DFT results

Task: estimate the r2SCAN meta-GGA result for La₂Ru₁₂P₇ (lanthanum ruthenium phosphide) (P-6).
Answer: σ_abs/V for a small spherical nanoparticle in water at λ = 400–700 nm 11 μm²/μm³ and σ_abs/V for a small spherical nanoparticle in water at λ = 700–1350 nm 3.8 μm²/μm³

Task: estimate the r2SCAN meta-GGA result for TiPd5Au2 (I4/mmm).
Answer: σ_abs/V for a small spherical nanoparticle in water at λ = 400–700 nm 11 μm²/μm³ and σ_abs/V for a small spherical nanoparticle in water at λ = 700–1350 nm 2.8 μm²/μm³

Q: What does r2SCAN meta-GGA give for BaRh2In9 (P6/mmm)?
A: The σ_abs/V for a small spherical nanoparticle in water at λ = 400–700 nm is 14 μm²/μm³ and the σ_abs/V for a small spherical nanoparticle in water at λ = 700–1350 nm is 2.6 μm²/μm³.

Task: estimate the r2SCAN meta-GGA result for intermetallic Nb₂AuAl₃ (P6₃/mmc).
Answer: σ_abs/V for a small spherical nanoparticle in water at λ = 400–700 nm 12 μm²/μm³ and σ_abs/V for a small spherical nanoparticle in water at λ = 700–1350 nm 4.4 μm²/μm³

Task: estimate the r2SCAN meta-GGA result for intermetallic Nb₂MoRu (P4/mmm).
Answer: σ_abs/V for a small spherical nanoparticle in water at λ = 400–700 nm 8.9 μm²/μm³ and σ_abs/V for a small spherical nanoparticle in water at λ = 700–1350 nm 2.4 μm²/μm³

Task: estimate the r2SCAN+U result for W₂O₄(PO₄) (P2₁2₁2₁).
Answer: σ_abs/V for a small spherical nanoparticle in water at λ = 400–700 nm 9.5 μm²/μm³ and σ_abs/V for a small spherical nanoparticle in water at λ = 700–1350 nm 19 μm²/μm³

Q: What does r2SCAN meta-GGA give for intermetallic Sc₂Mg₂Cu₃ (R-3m)?
A: The σ_abs/V for a small spherical nanoparticle in water at λ = 400–700 nm is 24 μm²/μm³ and the σ_abs/V for a small spherical nanoparticle in water at λ = 700–1350 nm is 5.1 μm²/μm³.

Task: estimate the r2SCAN meta-GGA result for intermetallic ZrPtIn₂ (Cmcm).
Answer: σ_abs/V for a small spherical nanoparticle in water at λ = 400–700 nm 15 μm²/μm³ and σ_abs/V for a small spherical nanoparticle in water at λ = 700–1350 nm 4.3 μm²/μm³

Q: What does r2SCAN meta-GGA give for intermetallic La₈AuZn₂ (C2/m)?
A: The σ_abs/V for a small spherical nanoparticle in water at λ = 400–700 nm is 17 μm²/μm³ and the σ_abs/V for a small spherical nanoparticle in water at λ = 700–1350 nm is 3.7 μm²/μm³.

Task: estimate the r2SCAN+rVV10 result for Zr₃Te₂ (zirconium telluride) (I4/mmm).
Answer: σ_abs/V for a small spherical nanoparticle in water at λ = 400–700 nm 10 μm²/μm³ and σ_abs/V for a small spherical nanoparticle in water at λ = 700–1350 nm 6.2 μm²/μm³

Q: What does r2SCAN meta-GGA give for LiMgPtAl (F-43m)?
A: The σ_abs/V for a small spherical nanoparticle in water at λ = 400–700 nm is 46 μm²/μm³ and the σ_abs/V for a small spherical nanoparticle in water at λ = 700–1350 nm is 1.6 μm²/μm³.

Task: estimate the r2SCAN meta-GGA result for intermetallic La₂Pd₂Ga₃ (C2/m).
Answer: σ_abs/V for a small spherical nanoparticle in water at λ = 400–700 nm 19 μm²/μm³ and σ_abs/V for a small spherical nanoparticle in water at λ = 700–1350 nm 4.6 μm²/μm³

Task: estimate the r2SCAN meta-GGA result for intermetallic Pd₃Pt₂Al (Cmmm).
Answer: σ_abs/V for a small spherical nanoparticle in water at λ = 400–700 nm 16 μm²/μm³ and σ_abs/V for a small spherical nanoparticle in water at λ = 700–1350 nm 3.3 μm²/μm³

Q: What does r2SCAN meta-GGA give for intermetallic CaMgIrSn (Cmc2₁)?
A: The σ_abs/V for a small spherical nanoparticle in water at λ = 400–700 nm is 22 μm²/μm³ and the σ_abs/V for a small spherical nanoparticle in water at λ = 700–1350 nm is 5.8 μm²/μm³.

Task: estimate the r2SCAN meta-GGA result for Ti2CoB2 (Cmmm).
Answer: σ_abs/V for a small spherical nanoparticle in water at λ = 400–700 nm 10 μm²/μm³ and σ_abs/V for a small spherical nanoparticle in water at λ = 700–1350 nm 5.8 μm²/μm³

Q: What does r2SCAN meta-GGA give for Mg₂Pd₈Sb (magnesium palladium antimonide) (Immm)?
A: The σ_abs/V for a small spherical nanoparticle in water at λ = 400–700 nm is 21 μm²/μm³ and the σ_abs/V for a small spherical nanoparticle in water at λ = 700–1350 nm is 4.8 μm²/μm³.

Q: What does r2SCAN meta-GGA give for intermetallic Ca₂AuSn₂ (C2/m)?
A: The σ_abs/V for a small spherical nanoparticle in water at λ = 400–700 nm is 13 μm²/μm³ and the σ_abs/V for a small spherical nanoparticle in water at λ = 700–1350 nm is 5.7 μm²/μm³.

Task: estimate the r2SCAN+rVV10 result for YInTe2 (R-3m).
Answer: σ_abs/V for a small spherical nanoparticle in water at λ = 400–700 nm 3.9 μm²/μm³ and σ_abs/V for a small spherical nanoparticle in water at λ = 700–1350 nm 0.17 μm²/μm³

Task: estimate the r2SCAN meta-GGA result for intermetallic BaAu₅In₂ (Immm).
Answer: σ_abs/V for a small spherical nanoparticle in water at λ = 400–700 nm 23 μm²/μm³ and σ_abs/V for a small spherical nanoparticle in water at λ = 700–1350 nm 4.9 μm²/μm³

Q: What does r2SCAN meta-GGA give for intermetallic Ti₂Cu₃Al (P6₃/mmc)?
A: The σ_abs/V for a small spherical nanoparticle in water at λ = 400–700 nm is 20 μm²/μm³ and the σ_abs/V for a small spherical nanoparticle in water at λ = 700–1350 nm is 4.9 μm²/μm³.

Q: What does r2SCAN meta-GGA give for intermetallic Ca₂Ag₇Zn (P-4m2)?
A: The σ_abs/V for a small spherical nanoparticle in water at λ = 400–700 nm is 36 μm²/μm³ and the σ_abs/V for a small spherical nanoparticle in water at λ = 700–1350 nm is 3.2 μm²/μm³.

Task: estimate the r2SCAN meta-GGA result for intermetallic Sr₂Pt₅Zn₅ (Pmmm).
Answer: σ_abs/V for a small spherical nanoparticle in water at λ = 400–700 nm 24 μm²/μm³ and σ_abs/V for a small spherical nanoparticle in water at λ = 700–1350 nm 5.4 μm²/μm³

Q: What does r2SCAN meta-GGA give for Ca2MgZn2 (C2/c)?
A: The σ_abs/V for a small spherical nanoparticle in water at λ = 400–700 nm is 37 μm²/μm³ and the σ_abs/V for a small spherical nanoparticle in water at λ = 700–1350 nm is 2.8 μm²/μm³.

Task: estimate the r2SCAN meta-GGA result for Cu3Al (I4/mmm).
Answer: σ_abs/V for a small spherical nanoparticle in water at λ = 400–700 nm 24 μm²/μm³ and σ_abs/V for a small spherical nanoparticle in water at λ = 700–1350 nm 1.2 μm²/μm³